L10 CoPd by WC (remark: doubtful: it includes the strain energy of another functional's geometry) -> energy relative to the R3̄m ordering -23.43 meV/atom
ordered Sn₀.₅Ge₀.₅Te (P4/mmm, #123) by DFT-LDA -> energy relative to the R3̄m ordering 24.93 meV/atom
ScInN2 (P4/mmm) by SevenNet-l3i5+D3(BJ) (machine-learned potential) -> energy relative to the R3̄m ordering 26.95 meV/atom
HfZrC2 (Imma) by PET-MAD-S 1.6 (machine-learned potential) -> energy relative to the R3̄m ordering 0.659 meV/atom
AgAu (Fd3̄m, #227) by DFT-LDA (remark: doubtful: it includes the strain energy of another functional's geometry) -> energy relative to the R3̄m ordering -0.133 meV/atom
CHf₂N (Imma, #74) by PET-OMat-S (machine-learned potential) -> energy relative to the R3̄m ordering 1.520 meV/atom
CoFe (Fd-3m) by MEAM (force field) -> energy relative to the R3̄m ordering -7.363 meV/atom